Within r²SCAN+rVV10, the ilmenite modification of LaGaO3 (stress-free, space group R-3) (remark: not checked against measurements; the ilmenite-type cell is probably only metastable; the ilmenite-type cell's phonons weren't tested) is found to have a mean bond length of La of 2.395 Å, an effective coordination number of La of 5.3, a mean bond length of Ga of 2.021 Å and an effective coordination number of Ga of 5.9.
Within r²SCAN+rVV10, perovskite CaTiO3 with 2 Ca replaced by La and 2 Ti by Ga in a supercell of 8 formula units (one quasi-random cell, stress-free, space group Pm) (remark: not checked against measurements) is found to have a mean bond length of La of 2.543 Å, a shortest bond of La of 2.388 Å, an effective coordination number of La of 8.5, a largest displacement of La from its ideal site of 0.21 Å, a mean bond length of Ca of 2.491 Å and a shortest bond of Ca of 2.294 Å.